Simulation summary

RbNaCu₂O₄ (space group P2₁/m) was studied in r²SCAN+rVV10, where its density equals 3.99 g/cm³, its energy above competing phases equals 22 meV/atom and its cohesive energy equals 3.85 eV/atom.
NaMn₂O₄ (space group Imma) was studied in r²SCAN, where its net moment equals 0.00 μB/atom.